Calculated properties

Formula  Space group  Functional  Computed bandgap [eV]
Y2Ni3PtGe4  P-4m2  DFT (r2SCAN)  0.00